ordered Cd0.5Zn0.5S (R3m, rhombohedral), Al_Zn (site 2 of 2), 1 in every 8 substituted; DFT (r2SCAN); unit-cell edge length a: 3.986 angstrom; cell length c: 39.58 angstrom; average distance from the dopant site to its 4 nearest neighbors: 2.325 angstrom; relative change in mean atomic volume: 1.431 %
kesterite CZTSe (I-4, tetragonal), Sb_Sn, 1 in every 4 substituted; DFT (PBEsol); unit-cell edge length a: 5.685 angstrom; cell length c: 11.32 angstrom; average distance from the dopant site to its 4 nearest neighbors: 2.678 angstrom; relative change in mean atomic volume: 0.562 %
Pd3Ni (C2/c), (001) surface, 8.8 Å film; DFT (PBEsol); workfunction: 5.25 eV
In2Ga3As4Sb (R3m), (11-20) surface, 8.4 Å film; DFT (PBEsol); E_vac − E_VBM: 4.87 eV
In6As4SbP (Cm, monoclinic); PET-OMat-S (machine-learned potential); Hill-averaged shear modulus GH: 24.91 GPa; aggregate Young's modulus Y (VRH): 63.43 GPa; highest phonon frequency at q = 0 for the cell used in the calculation: 279.8 cm-1; In3As2Sb–In3As2P mixing energy (Imm2 endmembers as reference): 6.282 meV/atom
MoTiS4 (Cm, monoclinic); r2SCAN+rVV10; density of electronic states g(E) within roughly 0.2 eV on either side of the Fermi level: 0.520 states/eV per atom
thortveitite-type indium disilicate; PW91; ΔEf: -2.34 eV atom⁻¹
ZrHfAl4C5 (R3m, rhombohedral), Zn_Al (site 1 of 4), 1 in every 12 substituted; DFT (PBEsol) (remark: doubtful); substitution energy E_sub: 2.72 eV